Simulation summary

When K2WO3S (space group C2/m) is calculated with r2SCAN, the slope of E$_g$ versus pressure is -50.6 meV/GPa, the calculated hydrostatic deformation potential of the gap (dE_g/dlnV) is 1.29 eV, the calculated change in the smallest direct energy gap per unit volumetric strain is 1.29 eV and the incompressibility K is 25.5 GPa. We ran r2SCAN on BaSi(PO4)2 (space group C2/m) and found that its slope of E$_g$ versus pressure is 68.0 meV/GPa, its calculated hydrostatic deformation potential of the gap (dE_g/dlnV) is -5.28 eV, its calculated change in the smallest direct energy gap per unit volumetric strain is -5.45 eV and its incompressibility K is 77.6 GPa. We ran r2SCAN on Mg2(AsO4)F (space group Cc) and found that its slope of E$_g$ versus pressure is 52.1 meV/GPa, its calculated hydrostatic deformation potential of the gap (dE_g/dlnV) is -5.66 eV, its calculated change in the smallest direct energy gap per unit volumetric strain is -5.71 eV and its incompressibility K is 109 GPa. We ran r2SCAN+U+rVV10 on Cl7 Co1 Cs3 (space group P2$_1$/c) and found that its slope of E$_g$ versus pressure is 24.6 meV/GPa, its calculated hydrostatic deformation potential of the gap (dE_g/dlnV) is -0.47 eV, its calculated change in the smallest direct energy gap per unit volumetric strain is -0.73 eV, its fractional change in magnetic moment per fractional change in volume is 0.47 and its incompressibility K is 19.2 GPa. We ran r2SCAN+U on Ba1 Bi1 La1 Ni1 O6 (space group P1) and found that its slope of E$_g$ versus pressure is 2.4 meV/GPa, its calculated hydrostatic deformation potential of the gap (dE_g/dlnV) is -0.31 eV, its calculated change in the smallest direct energy gap per unit volumetric strain is -0.28 eV, its fractional change in magnetic moment per fractional change in volume is 0.10 and its incompressibility K is 129 GPa. We ran r2SCAN on Cs3 H1 O8 S2 (space group C2/m) and found that its slope of E$_g$ versus pressure is 210 meV/GPa, its calculated hydrostatic deformation potential of the gap (dE_g/dlnV) is -4.72 eV, its calculated change in the smallest direct energy gap per unit volumetric strain is -4.77 eV and its incompressibility K is 22.4 GPa. We ran r2SCAN on Ca2AlTaO6 (space group I4/m) and found that its slope of E$_g$ versus pressure is 14.7 meV/GPa, its calculated hydrostatic deformation potential of the gap (dE_g/dlnV) is -2.78 eV, its calculated change in the smallest direct energy gap per unit volumetric strain is -2.99 eV and its incompressibility K is 189 GPa. When Cl3 Cu1 Rb2 (space group Pnma) is calculated with r2SCAN+rVV10, the slope of E$_g$ versus pressure is 150 meV/GPa, the calculated hydrostatic deformation potential of the gap (dE_g/dlnV) is -3.54 eV, the calculated change in the smallest direct energy gap per unit volumetric strain is -3.54 eV and the incompressibility K is 23.5 GPa. When Pb1 Rb2 Se4 Th1 (space group P2/m) is calculated with r2SCAN+rVV10, the slope of E$_g$ versus pressure is -98.7 meV/GPa, the calculated hydrostatic deformation potential of the gap (dE_g/dlnV) is 3.57 eV, the calculated change in the smallest direct energy gap per unit volumetric strain is 2.59 eV and the incompressibility K is 36.2 GPa. When FeV2O4 (space group I41/a) is calculated with r2SCAN+U, the slope of E$_g$ versus pressure is -14.8 meV/GPa, the calculated hydrostatic deformation potential of the gap (dE_g/dlnV) is 2.71 eV, the calculated change in the smallest direct energy gap per unit volumetric strain is 2.56 eV, the fractional change in magnetic moment per fractional change in volume is 0.19 and the incompressibility K is 183 GPa. We ran r2SCAN on Zn2SiO5 (space group Imm2) and found that its slope of E$_g$ versus pressure is 62.5 meV/GPa, its calculated hydrostatic deformation potential of the gap (dE_g/dlnV) is -6.07 eV, its calculated change in the smallest direct energy gap per unit volumetric strain is -6.13 eV and its incompressibility K is 97.1 GPa. We ran r2SCAN+rVV10 on Ba4 Bi2 S1 (space group I4/mmm) and found that its slope of E$_g$ versus pressure is -36.6 meV/GPa, its calculated hydrostatic deformation potential of the gap (dE_g/dlnV) is 1.10 eV and its incompressibility K is 30.0 GPa. When SrLaCoO4 (space group I4mm) is calculated with r2SCAN+U, the slope of E$_g$ versus pressure is -2.3 meV/GPa, the calculated hydrostatic deformation potential of the gap (dE_g/dlnV) is 0.38 eV, the calculated change in the smallest direct energy gap per unit volumetric strain is -2.91 eV and the incompressibility K is 162 GPa. When LaMg2H7 (space group P41212) is calculated with r2SCAN, the slope of E$_g$ versus pressure is 10.7 meV/GPa, the calculated hydrostatic deformation potential of the gap (dE_g/dlnV) is -0.72 eV, the calculated change in the smallest direct energy gap per unit volumetric strain is -0.89 eV and the incompressibility K is 67.3 GPa. We ran r2SCAN on F4 In1 K1 (space group Pnma) and found that its slope of E$_g$ versus pressure is 28.6 meV/GPa, its calculated hydrostatic deformation potential of the gap (dE_g/dlnV) is -0.87 eV, its calculated change in the smallest direct energy gap per unit volumetric strain is -1.07 eV and its incompressibility K is 30.5 GPa. When Nb1 O8 Rb3 (space group I$\bar{4}$2m) is calculated with r2SCAN, the slope of E$_g$ versus pressure is 18.3 meV/GPa, the calculated hydrostatic deformation potential of the gap (dE_g/dlnV) is -0.61 eV, the calculated change in the smallest direct energy gap per unit volumetric strain is -0.94 eV and the incompressibility K is 33.1 GPa. When H4 K2 O6 Os1 (space group I4/mmm) is calculated with r2SCAN, the slope of E$_g$ versus pressure is -43.3 meV/GPa, the calculated hydrostatic deformation potential of the gap (dE_g/dlnV) is 1.50 eV, the calculated change in the smallest direct energy gap per unit volumetric strain is 1.50 eV and the incompressibility K is 34.8 GPa. When B4 F2 O5 (space group C2/m) is calculated with r2SCAN+rVV10, the slope of E$_g$ versus pressure is -125 meV/GPa, the calculated hydrostatic deformation potential of the gap (dE_g/dlnV) is 2.08 eV, the calculated change in the smallest direct energy gap per unit volumetric strain is 1.55 eV and the incompressibility K is 16.6 GPa. We ran r2SCAN on Sr3CaSn4O12 (space group Pm) and found that its slope of E$_g$ versus pressure is 65.1 meV/GPa, its calculated hydrostatic deformation potential of the gap (dE_g/dlnV) is -10.6 eV, its calculated change in the smallest direct energy gap per unit volumetric strain is -10.7 eV and its incompressibility K is 163 GPa. We ran r2SCAN+rVV10 on As1 K3 S4 (space group Pnma) and found that its slope of E$_g$ versus pressure is 39.3 meV/GPa, its calculated hydrostatic deformation potential of the gap (dE_g/dlnV) is -0.81 eV, its calculated change in the smallest direct energy gap per unit volumetric strain is -0.81 eV and its incompressibility K is 20.6 GPa. We ran r2SCAN on C2 Dy1 K1 O6 (space group C2/c) (remark: 4f levels left out) and found that its slope of E$_g$ versus pressure is 42.5 meV/GPa, its calculated hydrostatic deformation potential of the gap (dE_g/dlnV) is -2.49 eV, its calculated change in the smallest direct energy gap per unit volumetric strain is -2.49 eV and its incompressibility K is 58.6 GPa. When C11H15N5S (space group P-1) is calculated with r2SCAN+rVV10, the slope of E$_g$ versus pressure is -120 meV/GPa, the calculated hydrostatic deformation potential of the gap (dE_g/dlnV) is 1.62 eV, the calculated change in the smallest direct energy gap per unit volumetric strain is 1.48 eV and the incompressibility K is 13.5 GPa. When F6 Li2 Zr1 (space group P2$_1$/c) is calculated with r2SCAN, the slope of E$_g$ versus pressure is 4.5 meV/GPa, the calculated hydrostatic deformation potential of the gap (dE_g/dlnV) is -0.29 eV, the calculated change in the smallest direct energy gap per unit volumetric strain is -0.64 eV and the incompressibility K is 65.0 GPa. In experiments on C1 Mn1 O3 (R-3c), the bulk modulus is 107 GPa. When C1 Mn1 O3 (space group Pnma) is calculated with r2SCAN+U, the slope of E$_g$ versus pressure is -42.7 meV/GPa, the calculated hydrostatic deformation potential of the gap (dE_g/dlnV) is 4.36 eV, the calculated change in the smallest direct energy gap per unit volumetric strain is 4.36 eV, the fractional change in magnetic moment per fractional change in volume is 0.09 and the incompressibility K is 102 GPa.